Simulation summary

[r²SCAN+rVV10] SrCaBi4 (Pm): C11 = 70.6 GPa, C12 = 38.6 GPa, C13 = 16.0 GPa, C22 = 70.0 GPa, C23 = 25.4 GPa, C33 = 51.5 GPa
[r²SCAN+U] ZnNiSnF6 (P312, trigonal): C11 = 122 GPa, C12 = 73.6 GPa, C13 = 64.7 GPa, C33 = 82.8 GPa, C44 = 31.8 GPa, C15 = 11.0 GPa
[DFT (r2SCAN)] K2Ce(PO4)2 (P21/c): C46 = 2.9 GPa
[r²SCAN+rVV10] Ba6Sb3As (P21/c): C46 = -0.5 GPa